DFT results

formula, symmetry, case, theory, result
Zr₄NbCN₄, "Cm, No. 8", "Cᵢ⁰ defect, 30 atoms/cell", DFT-r2SCAN, largest displacement magnitude among host-lattice atoms 0.625 angstrom
(110) magnesium methanide surface, "Fm3̄m, No. 225", film 11.5 angstroms in thickness, SCAN, ionization energy 4.1 eV